Computed values

hybrid DFT (HSE06) run on Cu2CdGeSTe3 (space group Cm) finished: calculated band gap = 0.87 eV
DFT (LDA) run on (001) Sc2TiNbGe2 surface (space group No. 115), film 7.3 angstroms in thickness finished: calculated band gap = 0.00 eV
hybrid DFT (HSE06) run on (110) Mg3TiNi4 surface (space group No. 123), film 8.4 angstroms in thickness finished: calculated band gap = 0.00 eV
DFT (LDA) run on BiInO3 (space group Pnma), (001) surface, 5.6 Å film finished: calculated band gap = 2.35 eV
r²SCAN+rVV10 run on (110) Fr2NaAlCl6 surface (space group No. 225), film 14.6 angstroms in thickness finished: calculated band gap = 4.36 eV
optB88-vdW run on Pt2GeSn (space group Pmmn) finished: calculated band gap = 0.00 eV
hybrid DFT (HSE06) run on MgBe2Se3 (space group Cc), (010) surface, 5.8 Å film finished: calculated band gap = 3.31 eV
DFT (r2SCAN) run on Sc4Ir2Si (space group No. 166) finished: calculated band gap = 0.00 eV
rVV10 run on HfZrSSe3 (space group No. 8), freestanding sheet, 3 layers thick finished: calculated band gap = 0.55 eV
vdW-DF-cx run on BaAs2Te2Se6 (space group P-1) finished: calculated band gap = 0.61 eV
hybrid DFT (HSE06) run on (11-20) BaCa2Zn2Ga2 surface (space group No. 166), film 11.4 angstroms in thickness finished: calculated band gap = 0.00 eV
DFT (r2SCAN) run on Pb3Se2Te (space group No. 164) finished: calculated band gap = 0.81 eV
hybrid DFT (HSE06) run on CaRuSn (space group P4/nmm), (100) surface, 11.3 Å film finished: calculated band gap = 0.00 eV
hybrid DFT (HSE06) run on YNiGe2 (space group Cmcm) finished: calculated band gap = 0.00 eV
PBEsol+DMFT run on (110) K2MnHgCl6 surface (space group No. 2), film 10.8 angstroms in thickness (remark: not the ground state; doubtful: the cells may differ in a second way, such as a distortion that only some of them made, so their differences needn't come from the stated change) finished: calculated band gap = 2.79 eV
LAK run on Ga2Mg5Bi (space group I4/mmm) finished: calculated band gap = 0.00 eV
hybrid DFT (HSE06) run on (010) Ba2Zn2PAsO surface (space group No. 8), film 8.1 angstroms in thickness finished: calculated band gap = 1.67 eV
rev-vdW-DF2 run on (110) CsCl-type CaHg surface (space group No. 221), film 7.9 angstroms in thickness finished: calculated band gap = 0.00 eV [measured: bulk CaHg (B2 (CsCl type), Pm-3m): band gap 0 eV (a metal, no gap)]
evGW0@r²SCAN run on K2IClF2 (space group No. 107) finished: calculated band gap = 5.03 eV
DD-PBE0 run on NaLi2Nb3Rh3In3 (space group No. 44) finished: calculated band gap = 0.71 eV
hybrid DFT (HSE06) run on Ca8Mg2Rh, (001)-cut slab, film thickness ~13 Å, plane indexed on the ordered lattice, Sr replacing the outermost Ca atoms finished: calculated band gap = 0.00 eV
DFT (r2SCAN) run on (100) Mg5LaY2 surface (space group No. 139), film 10.6 angstroms in thickness finished: calculated band gap = 0.00 eV
DFT (r2SCAN) run on K2In2IBr5 (space group No. 1) finished: calculated band gap = 1.46 eV
hybrid DFT (HSE06) run on platinum diselenide (space group No. 166), freestanding sheet, 3 layers thick finished: calculated band gap = 0.89 eV [measured: PtSe2 (1T, P-3m1): band gap 1.79 eV (monolayer, scanning tunneling spectroscopy)]
r²SCAN+D4 run on (010) CdHg2SeTe2 surface (space group No. 36), film 3.9 angstroms in thickness finished: calculated band gap = 1.43 eV
hybrid DFT (HSE06) run on (110) HfNb2Mo surface (space group No. 123), film 9.1 angstroms in thickness finished: calculated band gap = 0.00 eV
HISS run on Mg2ZnV2O8 (space group No. 12) finished: calculated band gap = 5.68 eV
DSH run on HgZn3Te4 (space group No. 25) finished: calculated band gap = 1.70 eV
HSEsol run on TaTiNb22 (space group No. 12) finished: calculated band gap = 0.00 eV
HSE12+SOC run on Sr2ZnPAs, (100) film, about 14 Å thick (on the ordered crystal's own axes), with N for the outermost P finished: calculated band gap = 1.29 eV
DFT-PBEsol run on AuAg5Zn6 (space group Cmmm), (010) surface, 13.1 Å film finished: calculated band gap = 0.00 eV
DFT-PBEsol run on SrCa3FePtO8 (space group No. 38) finished: calculated band gap = 0.00 eV